Simulation summary

Within DFT-r2SCAN, AlB2-type YB2 (space group P6/mmm) is found to have a bulk modulus of 167 GPa.
Within MACE-MPA-0 (machine-learned potential), CuPtNiAl3 (space group P4mm, No. 99) is found to have a bulk modulus of 166 GPa.
Within DFT-PBEsol, MgZr2Ta (space group Cmmm, No. 65) is found to have a bulk modulus of 87 GPa.
Within MACE-MPA-0 (machine-learned potential), ordered Zr0.75Hf0.25Si (space group Pm, No. 6) is found to have a bulk modulus of 149 GPa.
Within GFN1-xTB (tight binding), TiB3N4 (space group Pm, No. 6) is found to have a bulk modulus of 238 GPa.
Within DFT-PBEsol, Pb2AlTaO6 (space group P4/mmm, No. 123) is found to have a bulk modulus of 191 GPa.
Within DFT-PBEsol, Au3Al2 (space group I4/mmm, No. 139) is found to have a bulk modulus of 140 GPa.
GaBN2 (space group Cm) was studied in DFT-r2SCAN, where its bulk modulus equals 261 GPa.
Zr2AgAuZn2 (space group P-6m2, No. 187) was studied in PET-MAD-S 1.6 (machine-learned potential), where its bulk modulus equals 104 GPa.
Within MACE-MPA-0 (machine-learned potential), Li2TlAlSe2S2 (space group C2) is found to have a bulk modulus of 35 GPa.
Pb3Hg2Se3Te2 (space group Cm, No. 8) was studied in PET-OMat-S (machine-learned potential), where its bulk modulus equals 20 GPa.
Within DFT-PBEsol, ordered In0.5AlGa0.5O3 (space group Cm, No. 8) is found to have a bulk modulus of 161 GPa.